Calculated properties

DFT (r2SCAN) run on cubic SiAs₂ finished: nearest neighbours (As–As) = 2.40 Å, nearest neighbours (Si–As) = 2.53 Å
DFT (r2SCAN) run on La₄NS₃Cl₃ (space group P6₃mc, No. 186) finished: nearest neighbours (La–N) = 2.31 Å, nearest neighbours (La–S) = 2.88 Å, nearest neighbours (La–Cl) = 2.98 Å